crystal, space group, case, functional, result
GeBi4Te7, P-3m1, "substitutional Ru impurity at the Ge site (Ru_Ge), 1 in 4", rVV10, substitution energy 1.24 eV
TaVMo2S6Se2, Pm, -, rev-vdW-DF2, mean atomic volume 18.5 Å³ per atom